DFT results

gas-phase dissociation ZrF(NMe2) → Zr(NMe2) + F
functional: CCSD(T)//ωB97X-D3(BJ)
remark: not checked against measurements; a ground state's spin is unsure
dissociation energy at 0 K: 6.55 eV